tetragonal MoSi$_{2}$ (space group I4/mmm, No. 139), decohesion at a (001) layer of boron atoms substituting for silicon, C11b structure, 2.44 B per nm² or 1 per 4 primitive cells of the plane, neutral cell, cut between atomic planes 1.33 Å apart, with Si outermost on both sides by r²SCAN+rVV10 on r²SCAN geometries (remark: not checked against measurements) => change in the rigid work of separation per B atom (from the pure crystal's) -0.01 eV, peak traction (in rigid separation, estimated at r2SCAN's peak opening) 36.5 GPa, relative change in the peak traction (from the pure crystal's, estimated at r2SCAN's peak opening) 0.4 %